DFT results

CH₃CH₂I(ads) → C₂H₅(ads) + I(ads) on Ru(0001) with 1.3 nm⁻² of preadsorbed 2,3-dimethylbutadiene (1.59 nm² cell, dmbd: 2,3-dimethylbutadiene) was studied in r2SCAN+rVV10//rev-vdW-DF2 (remark: the same calculation in rev-vdW-DF2 missed its lab check on clean surfaces' barriers; further bonds break past the saddle), where its transition-state energy relative to the adsorbed reactant equals 0.19 eV and its reverse activation energy relative to the separately adsorbed products equals 1.90 eV. Within RPBE//rev-vdW-DF2, ScI₃* dissociation to ScI₂* and I* on the Al/Sc-terminated Al₃Sc(111) surface at a preadsorbed Al coverage of 16.4 nm⁻² (slab cell with a surface area of 1.16 nm²) (remark: the surface itself rearranges; the barrier may be too high, as the path starts above the reactants' lowest state; the saddle has no imaginary mode on a rigid slab; the saddle is mainly another motion than the bond's breaking) is found to have a transition-state energy relative to the adsorbed reactant of 0.72 eV. Within RPBE//rev-vdW-DF2, the reaction Rh(acac)(cod)* → Rh(cod)* + acac* on Rh(211) precovered with 7.9 NH per nm² (1.78 nm² cell, acac: acetylacetonate, cod: 1,5-cyclooctadiene) (remark: the reactant is unbound in this method, so this means little) is found to have a transition-state energy relative to the adsorbed reactant of 1.35 eV. the reaction AlCpCl2* → AlCpCl* + Cl* on Al/Cu-terminated η2-CuAl(001) (axes b < c < a) was studied in rev-vdW-DF2 (remark: this method missed its lab check; the top lies below the separated reactants or products), where its transition-state energy relative to the adsorbed reactant equals 0.31 eV and its transition-state level on the energy profile, with the gas-phase reactant as zero equals -1.96 eV. Within r2SCAN+rVV10//rev-vdW-DF2, the reaction Ir(EtCp)(cod)* → Ir(cod)* + (EtCp)* on Ir(211) precovered with 7.7 CO per nm² (1.82 nm² cell, cod: 1,5-cyclooctadiene) (remark: the same calculation in rev-vdW-DF2 missed its lab check on clean surfaces' barriers; DFT didn't follow the whole path) is found to have a transition-state energy relative to the adsorbed reactant of 0.91 eV. Within rev-vdW-DF2, the elementary step SiCl₂CH₃* → CH₃* + SiCl₂* over Mo/Si-terminated MoSi₂(110) (tetragonal phase) (remark: this method missed its lab check) is found to have a transition-state energy relative to the adsorbed reactant of 1.38 eV. Within r2SCAN+rVV10//rev-vdW-DF2, the reaction Si2Cl6* → SiCl2SiCl3* + Cl* on Ni/Si-terminated NiSi(111) precovered with 1.9 Me-amd per nm² (1.54 nm² cell, Me-amd: N,N'-dimethylacetamidinate) (remark: the same calculation in rev-vdW-DF2 missed its lab check on clean surfaces' barriers; the search may have missed a lower arrangement of the layer) is found to have a transition-state energy relative to the adsorbed reactant of 0.73 eV and a transition-state level on the energy profile, with the gas-phase reactant as zero of 0.01 eV. the reaction MoO2(acac)2* → MoO2(CH3C(O)CC(CH3)O)(acac)* + H* on Mo(110) precovered with 4.6 H per nm² (1.75 nm² cell, acac: acetylacetonate) was studied in RPBE//rev-vdW-DF2 (remark: an adsorbed state may be short-lived), where its transition-state energy relative to the adsorbed reactant equals 0.79 eV. Within rev-vdW-DF2, SiH₃N(CH₃)₂* dissociation to N(CH₃)₂* and SiH₃* on the Si-terminated Mo₃Si(110) surface at a precoverage of 7.4 Br nm⁻² (slab cell with a surface area of 1.35 nm²) (remark: this method missed its lab check on clean surfaces' barriers) is found to have a transition-state energy relative to the adsorbed reactant of 3.20 eV and a transition-state level on the energy profile, with the gas-phase reactant as zero of 2.78 eV. the reaction cyclo[C(CH)CCCHCH]* → CHCCHCHCC* on Al-terminated D023-ZrAl3(110) was studied in RPBE//rev-vdW-DF2, where its transition-state energy relative to the adsorbed reactant equals 1.57 eV. Within rev-vdW-DF2, the reaction Ni(CH2CHCH2)(Cp)* → Ni(CH2CHCH)(Cp)* + H* on Al/Ni-terminated NiAl(110) precovered with 4.3 C2H5 per nm² (0.94 nm² cell) (remark: this method missed its lab check on clean surfaces' barriers; the layer rearranges into a higher form than its reference, and a lower one may exist) is found to have a transition-state energy relative to the adsorbed reactant of 1.34 eV, a transition-state level on the energy profile, with the gas-phase reactant as zero of 0.96 eV and a TS energy shift, covered minus clean surface, gas-referenced of 0.59 eV. the reaction AlH(CH3)2* → Al(CH3)2* + H* on Al-terminated RuAl(100) precovered with 1.9 chd per nm² (1.61 nm² cell, chd: 1,3-cyclohexadiene) was studied in RPBE//rev-vdW-DF2 (remark: the program warned about an electronic state), where its transition-state energy relative to the adsorbed reactant equals 0.92 eV, its reverse activation energy relative to the separately adsorbed products equals 0.15 eV and its transition-state level on the energy profile, with the gas-phase reactant as zero equals -0.10 eV. Within RPBE//rev-vdW-DF2, the reaction Si3H8* → SiH3SiH2SiH2* + H* on Si-terminated CoSi2(111) precovered with 0.7 iPr-dad per nm² (1.49 nm² cell, iPr-dad: 1,4-diisopropyl-1,4-diazabutadiene) (remark: the reactant is unbound in this method, so this means little) is found to have a transition-state energy relative to the adsorbed reactant of 0.63 eV. Within r2SCAN+rVV10//rev-vdW-DF2, the splitting of surface-bound SiHOCH(CH₃)₂ into surface-bound SiOCH(CH₃)₂ and one hydrogen adatom on the silicon/titanium-terminated (131) face of C54 TiSi₂ (a-axis shortest, c-axis longest) (remark: the same calculation in rev-vdW-DF2 missed its lab check) is found to have a transition-state energy relative to the adsorbed reactant of 0.68 eV.